Calculated properties

Crystal & Symmetry & Theory & ΔE_f [eV per atom] \\
\hline
WRuIr₂Pt & C2/m & DFT-r2SCAN & -0.3 \\